DFT results

crystal, space group, case, theory, result
Ba2ZnP2, "Ibam, orthorhombic", evaluated at temperature T = 600 K, r²SCAN+rVV10, wavenumber below which vibrational modes carry 50% of the heat current 35 cm⁻¹; wavenumber below which vibrational modes carry 90% of the heat current 92 cm⁻¹
CuPS3, P42/mnm, holes, HSE06+SOC, peak relaxation-time-normalized power factor at room temperature 14 ×10¹⁰ W/(m K² s); peak relaxation-time-normalized power factor at 600 K 30 ×10¹⁰ W/(m K² s); peak relaxation-time-normalized power factor at 900 K 39 ×10¹⁰ W/(m K² s)
Cs2VO(P2O7), Pnma, -, r²SCAN+U, gravimetric heat capacity at constant volume (298 K) 0.444 J g⁻¹ K⁻¹
ordered Hf0.75Ti0.25N, "Pm-3m, cubic", -, r2SCAN, scattering efficiency of the strongest Raman line 0 ×10⁻⁹ per cm per sr; Raman scattering efficiency integrated over the whole spectrum 0 ×10⁻⁹ per cm per sr